According to r²SCAN, Sn2Y2Cu2As3P (Cm) has a lowest optical phonon at the zone centre (negative if imaginary) of 64.95 cm⁻¹.
At the PET-MAD-S 1.6 (machine-learned potential) level, Ca2AgAu4Sb3 (P-4m2) shows a lowest optical phonon at the zone centre (negative if imaginary) of 17.22 cm⁻¹.
According to r²SCAN, InB4NP4 (R3m) (on the lattice of InB4NAs4) has a lowest optical phonon at the zone centre (negative if imaginary) of 86.79 cm⁻¹.
According to GGA-PBEsol, La6MnZnN2 (I4/mmm) (-1.2% biaxial strain in the (110) plane) has a lowest optical phonon at the zone centre (negative if imaginary) of 22.16 cm⁻¹.
According to WC, LiPtIn2 (Fm-3m) has a lowest optical phonon at the zone centre (negative if imaginary) of 110.9 cm⁻¹.
According to GGA-PBEsol, Mo2PtCu (Pmm2) has a lowest optical phonon at the zone centre (negative if imaginary) of 91.42 cm⁻¹.
At the SOGGA11 level, ZrSiC2 (P3m1) (at 2.5 GPa) shows a lowest optical phonon at the zone centre (negative if imaginary) of 170.3 cm⁻¹.
According to rVV10, HfZrSnS6 (Cm) (-1% biaxial strain in the (001) plane) has a lowest optical phonon at the zone centre (negative if imaginary) of 47.71 cm⁻¹.
At the MACE-MPA-0 (machine-learned potential) level, MgPtPdSi (Pmmm) shows a lowest optical phonon at the zone centre (negative if imaginary) of 51.26 cm⁻¹.
According to r²SCAN+D3(BJ), BCl3 (P63/m) (at 4 GPa) has a lowest optical phonon at the zone centre (negative if imaginary) of 75.30 cm⁻¹.
According to SevenNet-l3i5 (machine-learned potential), RbBrF2 (R-3m) (remark: doubtful: it relaxed to a cell whose proportions differ from the given one's by over 8%) has a lowest optical phonon at the zone centre (negative if imaginary) of 56.15 cm⁻¹.
At the r²SCAN level, MgYSn2 (P4/mmm) (+2.25% shear strain between [001] and [110]) shows a lowest optical phonon at the zone centre (negative if imaginary) of 82.46 cm⁻¹.
According to GGA-PBEsol, Mg2CdAu3Zn2 (Immm) has a lowest optical phonon at the zone centre (negative if imaginary) of 42.55 cm⁻¹.
At the GGA-PBEsol level, cinnabar-type mercury(II) telluride (+2% biaxial strain in the (11-20) plane) shows a lowest optical phonon at the zone centre (negative if imaginary) of 18.71 cm⁻¹.
According to HSE, Hf2RhNi (P4/mmm) has a lowest optical phonon at the zone centre (negative if imaginary) of 69.86 cm⁻¹.
According to r²SCAN, Al2Se5 (I4/m) (-2% uniaxial strain along [100]) has a lowest optical phonon at the zone centre (negative if imaginary) of 93.24 cm⁻¹, a mean electronic relative permittivity of 8.418 and a long-wavelength refractive index (mean over directions) of 2.901.
According to GGA-PBEsol, Ba2CuO3 (Immm) has a lowest optical phonon at the zone centre (negative if imaginary) of 88.66 cm⁻¹.
At the r²SCAN level, LaYMo2N6 (Amm2) (-2.25% biaxial strain in the (010) plane, other dimensions held) shows a lowest optical phonon at the zone centre (negative if imaginary) of 87.37 cm⁻¹.
According to HSE, BeHg3S2Se2 (Fmm2) (+1% biaxial strain in the (001) plane) has a lowest optical phonon at the zone centre (negative if imaginary) of 27.56 cm⁻¹.
At the SevenNet-l3i5 (machine-learned potential) level, In3AlAs2Sb2 (Cmm2) (-1% uniaxial strain along [010]) shows a lowest optical phonon at the zone centre (negative if imaginary) of 41.25 cm⁻¹.
At the EAM (force field) level, Ti4Co3Cu (Pmmm) (+1.5% shear strain between [100] and [010]) shows a lowest optical phonon at the zone centre (negative if imaginary) of 19.42 cm⁻¹.
According to GGA-PBEsol, Hf3Ru2Cu (P4/mmm) has a lowest optical phonon at the zone centre (negative if imaginary) of 69.07 cm⁻¹.
At the r²SCAN level, infinite-layer CaCuO2 (+1% uniaxial strain along [100]) shows a lowest optical phonon at the zone centre (negative if imaginary) of 139.8 cm⁻¹.
At the GGA-PBEsol level, ZnAu2Sn (Fm-3m) shows a lowest optical phonon at the zone centre (negative if imaginary) of 63.46 cm⁻¹.